Computed values

According to scalar-relativistic ωB97M-V, a neutral Fe atom interacting with a neutral Rb atom in vacuum (lowest state found, impact parameter b = 0, vs. E_cm) (remark: not checked against measurements) has a classical turning point at 1 eV of 2.160 angstrom, a classical turning point at 3 eV of 1.884 angstrom, a classical turning point at 10 eV of 1.563 angstrom, a classical turning point at 30 eV of 1.296 angstrom, a classical turning point at 100 eV of 1.025 angstrom and a classical turning point at 300 eV of 0.803 angstrom.
At the scalar-relativistic Hartree-Fock level, a neutral Cd atom interacting with a neutral Os atom in vacuum (lowest state found, impact parameter b = 0, vs. E_cm) (remark: not checked against measurements; lacks spin-orbit coupling, which matters here) shows a classical turning point at 1 eV of 2.440 angstrom, a classical turning point at 3 eV of 2.145 angstrom, a classical turning point at 10 eV of 1.847 angstrom, a classical turning point at 30 eV of 1.561 angstrom and a classical turning point at 100 eV of 1.241 angstrom.
According to scalar-relativistic MP2, a neutral B atom interacting with a neutral Sc atom in vacuum (lowest state found, impact parameter b = 0, vs. E_cm) (remark: not checked against measurements) has a classical turning point at 1 eV of 1.498 angstrom, a classical turning point at 3 eV of 1.366 angstrom, a classical turning point at 10 eV of 1.139 angstrom, a classical turning point at 30 eV of 0.928 angstrom, a classical turning point at 100 eV of 0.708 angstrom and a classical turning point at 300 eV of 0.4942 angstrom.
According to scalar-relativistic PBE0, a neutral Ca atom interacting with a neutral Fe atom in vacuum (lowest state found, impact parameter b = 0, vs. E_cm) (remark: not checked against measurements) has a classical turning point at 1 eV of 2.011 angstrom, a classical turning point at 3 eV of 1.631 angstrom, a classical turning point at 10 eV of 1.370 angstrom, a classical turning point at 30 eV of 1.144 angstrom, a classical turning point at 100 eV of 0.894 angstrom and a classical turning point at 300 eV of 0.692 angstrom.
At the scalar-relativistic r2SCAN level, a neutral Sc atom interacting with a neutral Hg atom in vacuum (lowest state found, impact parameter b = 0, vs. E_cm) (remark: not checked against measurements) shows a classical turning point at 1000 eV of 0.642 angstrom and a classical turning point at 3000 eV of 0.4547 angstrom.
According to scalar-relativistic CCSD(T), an isolated pair of neutral Ga and Cs atoms (lowest electronic state found, head-on collision, by centre-of-mass energy) (remark: not checked against measurements) has a classical turning point at 1 eV of 2.423 angstrom, a classical turning point at 3 eV of 2.164 angstrom, a classical turning point at 10 eV of 1.816 angstrom, a classical turning point at 30 eV of 1.494 angstrom, a classical turning point at 100 eV of 1.161 angstrom and a classical turning point at 300 eV of 0.903 angstrom.
According to scalar-relativistic Hartree-Fock, a neutral Co atom interacting with a neutral Cs atom in vacuum (lowest state found, impact parameter b = 0, vs. E_cm) (remark: not checked against measurements) has a classical turning point at 10 eV of 1.785 angstrom, a classical turning point at 30 eV of 1.421 angstrom, a classical turning point at 100 eV of 1.108 angstrom, a classical turning point at 300 eV of 0.872 angstrom, a classical turning point at 1000 eV of 0.630 angstrom and a classical turning point at 3000 eV of 0.4523 angstrom.
At the scalar-relativistic CCSD(T) level, a neutral Cr atom interacting with a neutral Co atom in vacuum (lowest state found, impact parameter b = 0, vs. E_cm) (remark: not checked against measurements) shows a classical turning point at 10 eV of 1.299 angstrom, a classical turning point at 30 eV of 1.113 angstrom, a classical turning point at 100 eV of 0.898 angstrom, a classical turning point at 300 eV of 0.699 angstrom, a classical turning point at 1000 eV of 0.512 angstrom and a classical turning point at 3000 eV of 0.3547 angstrom.
At the scalar-relativistic LDA level, an isolated pair of neutral Mg and Sr atoms (lowest electronic state found, head-on collision, by centre-of-mass energy) (remark: not checked against measurements) shows a classical turning point at 1000 eV of 0.4911 angstrom and a classical turning point at 3000 eV of 0.3202 angstrom.
At the scalar-relativistic CCSD(T) level, a neutral Ti atom interacting with a neutral Zr atom in vacuum (lowest state found, impact parameter b = 0, vs. E_cm) (remark: not checked against measurements; less sure, as one determinant describes the pair poorly) shows a classical turning point at 1 eV of 1.699 angstrom and a classical turning point at 3 eV of 1.626 angstrom.
At the scalar-relativistic r2SCAN level, a neutral W atom interacting with a neutral Bi atom in vacuum (lowest state found, impact parameter b = 0, vs. E_cm) (remark: not checked against measurements; lacks spin-orbit coupling, which matters here) shows a classical turning point at 1 eV of 2.078 angstrom, a classical turning point at 3 eV of 1.994 angstrom, a classical turning point at 10 eV of 1.823 angstrom, a classical turning point at 30 eV of 1.598 angstrom and a classical turning point at 100 eV of 1.305 angstrom.
According to scalar-relativistic ωB97M-V, a neutral C atom interacting with a neutral Cu atom in vacuum (lowest state found, impact parameter b = 0, vs. E_cm) (remark: not checked against measurements) has a classical turning point at 1 eV of 1.347 angstrom, a classical turning point at 3 eV of 1.270 angstrom, a classical turning point at 10 eV of 1.117 angstrom, a classical turning point at 30 eV of 0.924 angstrom, a classical turning point at 100 eV of 0.704 angstrom and a classical turning point at 300 eV of 0.528 angstrom.
According to scalar-relativistic ωB97M-V, a neutral Mn atom interacting with a neutral Au atom in vacuum (lowest state found, impact parameter b = 0, vs. E_cm) (remark: not checked against measurements) has a classical turning point at 1000 eV of 0.650 angstrom and a classical turning point at 3000 eV of 0.4699 angstrom.
At the scalar-relativistic ωB97M-V level, an isolated pair of neutral F and Tl atoms (lowest electronic state found, head-on collision, by centre-of-mass energy) (remark: not checked against measurements) shows a classical turning point at 300 eV of 0.739 angstrom, a classical turning point at 1000 eV of 0.520 angstrom and a classical turning point at 3000 eV of 0.3528 angstrom.
At the scalar-relativistic LDA level, a neutral Mg atom interacting with a neutral Ir atom in vacuum (lowest state found, impact parameter b = 0, vs. E_cm) (remark: not checked against measurements; lacks spin-orbit coupling, which matters here) shows a classical turning point at 1 eV of 1.766 angstrom, a classical turning point at 3 eV of 1.678 angstrom, a classical turning point at 10 eV of 1.494 angstrom, a classical turning point at 30 eV of 1.264 angstrom and a classical turning point at 100 eV of 1.007 angstrom.
At the scalar-relativistic CCSD(T) level, a neutral Ar atom interacting with a neutral Mo atom in vacuum (lowest state found, impact parameter b = 0, vs. E_cm) (remark: not checked against measurements) shows a classical turning point at 1000 eV of 0.557 angstrom and a classical turning point at 3000 eV of 0.381 angstrom.
At the scalar-relativistic CCSD(T) level, a neutral Mg atom interacting with a neutral Nb atom in vacuum (lowest state found, impact parameter b = 0, vs. E_cm) (remark: not checked against measurements) shows a classical turning point at 3000 eV of 0.3276 angstrom.
At the scalar-relativistic MP2 level, an isolated pair of neutral Be and Co atoms (lowest electronic state found, head-on collision, by centre-of-mass energy) (remark: not checked against measurements; less sure, as one determinant describes the pair poorly; far from CCSD(T), as second order isn't enough) shows a classical turning point at 1 eV of 1.430 angstrom.
According to scalar-relativistic r2SCAN, a neutral P atom interacting with a neutral Xe atom in vacuum (lowest state found, impact parameter b = 0, vs. E_cm) (remark: not checked against measurements) has a classical turning point at 1000 eV of 0.576 angstrom and a classical turning point at 3000 eV of 0.3857 angstrom.
According to scalar-relativistic r2SCAN, a neutral Na atom interacting with a neutral La atom in vacuum (lowest state found, impact parameter b = 0, vs. E_cm) (remark: not checked against measurements) has a classical turning point at 300 eV of 0.762 angstrom, a classical turning point at 1000 eV of 0.524 angstrom and a classical turning point at 3000 eV of 0.3519 angstrom.
At the scalar-relativistic ωB97M-V level, a neutral Ga atom interacting with a neutral Bi atom in vacuum (lowest state found, impact parameter b = 0, vs. E_cm) (remark: not checked against measurements; lacks spin-orbit coupling, which matters here) shows a classical turning point at 1 eV of 2.034 angstrom, a classical turning point at 3 eV of 1.898 angstrom, a classical turning point at 10 eV of 1.674 angstrom, a classical turning point at 30 eV of 1.435 angstrom and a classical turning point at 100 eV of 1.164 angstrom.
At the scalar-relativistic r2SCAN level, a neutral Cl atom interacting with a neutral Co atom in vacuum (lowest state found, impact parameter b = 0, vs. E_cm) (remark: not checked against measurements) shows a classical turning point at 300 eV of 0.687 angstrom, a classical turning point at 1000 eV of 0.4785 angstrom and a classical turning point at 3000 eV of 0.3215 angstrom.
According to scalar-relativistic LDA, a neutral F atom interacting with a neutral Cd atom in vacuum (lowest state found, impact parameter b = 0, vs. E_cm) (remark: not checked against measurements) has a classical turning point at 1000 eV of 0.4756 angstrom and a classical turning point at 3000 eV of 0.3099 angstrom.
At the scalar-relativistic MP2 level, a neutral Rb atom interacting with a neutral Ru atom in vacuum (lowest state found, impact parameter b = 0, vs. E_cm) (remark: not checked against measurements) shows a classical turning point at 1 eV of 2.021 angstrom, a classical turning point at 3 eV of 1.823 angstrom, a classical turning point at 10 eV of 1.616 angstrom, a classical turning point at 30 eV of 1.400 angstrom, a classical turning point at 100 eV of 1.137 angstrom and a classical turning point at 300 eV of 0.904 angstrom.